NaLiBi2 (space group P4/mmm, no. 123) / r²SCAN / magnetic moment: 0.00 μB per atom
SrZn4Al (space group Cmmm, no. 65) / r²SCAN / magnetic moment: 0.00 μB per atom